Computed values

According to DFT (PBEsol), MgZnSnGeO6 in R3 has a hole effective mass (harmonic mean over directions) of 2.341 m0.
According to DFT-LDA, VCd₂AsO₇ in C2/m, #12 (+1.8% shear strain between [100] and [010]) (remark: doubtful: the k-points may have missed a band edge, or a crossing of bands) has a hole effective mass (harmonic mean over directions) of 1.834 m0.